Computed values

Q: What does r²SCAN ΔSCF on HSE06 geometries give for an Al atom (bonded to 3 O at 1.78 to 1.91 Å and 1 As at 2.34 Å; 0.6 Å into the amorphous Al2O3 from the interface) in a stack of Al₂O₃-covered, arsenic-terminated In₀.₅Ga₀.₅As(001) (remark: atoms' shifts narrowly missed their lab check; one small model of the interface; the alloy is an ordered stand-in; the frozen core made Al's shifts 12% off in test molecules)?
A: The Al 2p BE shift (reference: mean peak position inside the amorphous Al₂O₃ film) is -1.00 eV.

Task: estimate the DFT (LDA) result for the 8-formula-unit SrTiO₃ perovskite supercell with 2 Zr substituted for Ti (one quasi-random cell, stress-free, space group Cmc21, pseudocubic axes a ≤ b ≤ c) (remark: not checked against measurements; its symmetry isn't settled).
Answer: lattice constant a 3.908 Å, b lattice parameter 3.908 Å, unit-cell dimension c 3.909 Å, cell volume divided by the number of formula units 59.71 Å3, mean interoctahedral B–X–B bond angle 165.4 deg and maximum angular distortion of the unit cell from 90° 0.3 deg

Task: estimate the r²SCAN + one-dimensional multiphonon theory with HSE06 coupling result for vanadium replacing Si in 4H-SiC (on the quasi-cubic site of Si, net spin 1 μB at charge 0 and 2 μB at charge -1) (remark: other routes probably dominate; such values missed their lab check badly, and real capture can be far faster).
Answer: direct multiphonon electron capture cross-section at 300 K, charge state 0 6.6e-19 cm² and hole capture cross-section σ_p at 300 K via direct multiphonon emission, defect charge q = -1 before capture 6.1e-22 cm²

Q: What does transition-state theory on rev-vdW-DF2//r²SCAN+rVV10 give for the reaction O-H* + ZnMe2 → O-ZnMe* + CH4 (first ligand exchange) on hydroxylated bixbyite In2O3(111), with 3.4 bridging OH per nm² (1.78 nm² cell) (remark: r2SCAN+rVV10 missed its lab check on barriers)?
A: The log₁₀ of the first-order rate constant for crossing the barrier from an intermediate, in s⁻¹, at 300 °C is 7.3 and the log₁₀ of the first-order rate constant for crossing the barrier from an intermediate, in s⁻¹, at 400 °C is 8.2.